Calculated properties

1. rhombohedral Ca2LaAl9 (R-3m): HSE12+SOC calculated band gap 0.00 eV
2. cubic Ba2FeTaO6 (barium iron tantalate) (Fm-3m): HSE06 (remark: not the ground state; without LO-TO splitting) highest-frequency Γ mode without LO–TO splitting 809 cm^-1
3. pyrite-type ruthenium(IV) sulfide, P = 6 GPa: r2SCAN lattice constant a 5.573 Å, ρ_calc 6.338 g cm⁻³, average nearest-neighbor distance 2.219 Å, shortest Ru–X distance (X in the first shell) 2.336 Å, largest Ru–ligand distance in the first coordination shell 2.336 Å, ΔV/V -2.993 % [measured: RuS2 (laurite, Pa-3) at ambient pressure: a = 5.57 Å (artificial crystals, X-ray diffraction), density 6.43 g/cm³]
4. orthorhombic HfNb2Rh6Zn3 (Immm): WC (remark: doubtful: it includes the strain energy of another functional's geometry) ΔH_mix relative to HfRh2Zn (Fm-3m) and NbRh2Zn (Fm-3m) -3.896 meV per atom
5. GaSeF (R3m), at 6 GPa: PET-OMAD-S+D3(BJ) (machine-learned potential) lowest optical phonon frequency at Γ (imaginary shown as negative) 119.2 cm^-1
6. orthorhombic Sc8In2AlGa (Imm2): r2SCAN atomic volume 22.0 Å3/atom
7. Pt8NiPd (P4/m), +1.6% biaxial strain in the (001) plane, other dimensions held: PBEsol electronic density of states near the Fermi level (within about 0.2 eV) 1.749 states/eV per atom, spin polarization near the Fermi level -17.59 %, maximum atom-resolved spin moment 0.746 μB, strain energy E_s 12.83 meV per atom, average in-plane normal stress (+ tensile, − compressive) 8.317 GPa
8. monoclinic Cd3Zn2Se3STe (Cm), +2% [010] uniaxial strain: CHGNet 0.3.0+D3(BJ) (machine-learned potential) atomic volume 26.4 Å3/atom
9. tetragonal LaLuScAg3 (I4/mmm): N12 electronic density of states near the Fermi level (within about 0.4 eV) 1.001 states/eV per atom
10. trigonal CsAgHfF6 (P312): HSE12 lowest optical phonon frequency at Γ (imaginary shown as negative) 34.38 cm^-1
11. orthorhombic TiSiO4 (titanium orthosilicate) (Pmc21): HSE06 calculated band gap 3.81 eV
12. cubic Rb2HgSe (Fm-3m): PBEsol atomic volume 33.7 Å3/atom